DFT results

compound; space group; case; theory; remark; result
rhombohedral SrAu2In; R-3m; -; DFT (PBEsol); -; density of electronic states g(E) within roughly 0.4 eV on either side of the Fermi level 0.454 states/eV per atom
antiperovskite Sr3SnO; Pm-3m; substitutional S impurity at the O site (S_O), 1 in every 7 substituted; r2SCAN meta-GGA; -; "lattice parameter a 5.215 Å; average nearest-neighbor distance at the 6-coordinate dopant site 2.789 Å; relative change in volume per atom 4.025 %"
cubic MoMnIrSi(110) slab; F-43m; 4.2 Å thick; r2SCAN meta-GGA; doubtful; magnetic moment 0.55 μB/atom
trigonal Ta2NbWS8; P3m1; substitutional Se impurity at the S site (Se_S) (site 4 of 8), 1 in every 32 substituted; r²SCAN+SOC; doubtful: the cells may differ in a second way, such as a distortion that only some of them made, so their differences needn't come from the stated change; density of electronic states g(E) within roughly 0.4 eV on either side of the Fermi level 0.454 states/eV per atom